DFT results

Q: What does r²SCAN+rVV10 give for orthorhombic CsPbBr3 [Pnma]?
A: The share of Pb s in the valence edge is 26 %.

Q: What does r²SCAN+rVV10 give for cotunnite-type PbBr2 [Pnma]?
A: The share of Pb s in the valence edge is 7 %.

Q: What does r²SCAN give for plumbous fluoride [Fm-3m]?
A: The share of Pb s in the valence edge is 36 %.

Task: estimate the r²SCAN+rVV10 result for rubidium lead trichloride [Pnma].
Answer: share of Pb s in the valence edge 28 %

Q: What does r²SCAN+rVV10 give for Cd4Pb3Te2I10 [P-3m1]?
A: The share of Pb s in the valence edge is 22 %.

Q: What does r²SCAN give for lead hexafluorozirconate [Cmme]?
A: The share of Pb s in the valence edge is 32 %.

Task: estimate the r²SCAN+rVV10 result for Mg2PbI6 [P-31m].
Answer: share of Pb s in the valence edge 13 %